DFT results

1. Mo(PhMe) adsorbed on Mo(110): rev-vdW-DF2 shortest bond between an Mo atom of the adsorbate and an Mo atom of the surface 2.39 Å, shortest C–Mo bond length between adsorbate and surface 2.21 Å, maximum C-C bond length within the adsorbate 1.50 Å, adsorbate Mo–C bond length 2.50 Å, adsorbate Mo–H bond length 2.13 Å